Computed values

SnGe7Te8 (R3m), Va_Ge defect, site 3a at 0 0 0.5, in the growth that favours it most; r²SCAN+rVV10 with HSE06 band edges (remark: Its formation energy is below zero at every Fermi level, so either the crystal takes up this defect in bulk, or a competing phase that would limit it isn't listed); formation energy with the Fermi level at midgap: -0.83 eV
nickel nitride (Ni4N) (Pm-3m); r²SCAN; Ni 3d PDOS at EF (states/eV/Ni atom): 0.93; N 2p PDOS at EF (states/eV/N atom): 0.43
monoclinic BaSi2O5, at 300 K; r²SCAN; four-phonon percentage of the total scattering rate of heat-carrying phonons: 6; percentage of lattice thermal conductivity from wave-like tunnelling: 35
sodium lithium iridium oxide (Na2Li3IrO6) (C2/m), 193Ir Mössbauer effect; r²SCAN; quadrupole splitting ΔEQ of Ir: 1.43 mm/s; Ir-site Vzz: 9.29 ×10²¹ V/m²; asymmetry parameter of the electric field gradient at Ir: 0.05
CsAlF4·2H2O (C2/c), at 300 K; r²SCAN; anharmonic phonon line width in % of frequency (heat-capacity-weighted average): 5.0
Zr2Mn (P-3m1); r²SCAN + spin-orbit coupling; MAE per unit volume: 0.32 MJ/m³; magnetic anisotropy energy (MAE): 0.12 meV per magnetic atom
Cu2HgGeSeS3 (Cm); GW (G₀W₀@HSE06); calculated band-gap energy: 1.2 eV
glassy Si0.67La0.23B0.05Mg0.05O1.81; r²SCAN+U with HSE06's shift (remark: a learned potential made the glass); calculated Tauc bandgap Eg: 6.548 eV; refractive index at 633 nm: 1.638
strontium iron tungsten oxide (Sr5Fe4WO15) (C2/m); r²SCAN + spin-orbit coupling; MAE per unit volume: 0.018 MJ/m³; magnetic anisotropy energy (MAE): 0.0086 meV per magnetic atom
SrIrSn intermetallic (C2/m); r²SCAN; Ir quadrupolar coupling constant CQ (absolute value): 518 MHz; highest Ir NQR frequency: 261 MHz
K3NpSb3Se8 (R-3m); r²SCAN+rVV10; largest sphere-integrated spin magnetisation: 3.07 μ_B
aluminum bismuth antimonide (Al2BiSb) (I-42d), Va_Sb defect; DD-RSH-CAM (remark: further charges may be stable); ε(1-/1+) − Ev: 0.45 eV; Ec − ε(1-/1+): 0.90 eV; ε(3-/1-) − Ev: 1.17 eV; Ec − ε(3-/1-): 0.18 eV
MgRh3Ir2 intermetallic (C2/m), 193Ir Mössbauer effect; r²SCAN; quadrupole splitting ΔEQ of Ir: -0.68 mm/s; Ir-site Vzz: -3.96 ×10²¹ V/m²; asymmetry parameter of the electric field gradient at Ir: 0.83
barium silver tungsten oxide (BaAgW2O8) (P-1); r²SCAN shifted to the HSE06 gap; α_direct at λ = 589 nm: 39 per μm
Ga0.875In0.125N/Al0.75In0.25N (substrate: GaN(10−10)); HSE06 + spin-orbit coupling (remark: the electron barrier from the first layer into the second missed its lab check); CBM of Al0.75In0.25N relative to Ga0.875In0.125N: 0.311 eV
Ho5Au2Bi intermetallic (I4/mcm), 197Au Mössbauer effect; r²SCAN; quadrupole splitting ΔEQ of Au: -2.07 mm/s; Au-site Vzz: -18.3 ×10²¹ V/m²; asymmetry parameter of the electric field gradient at Au: 0.62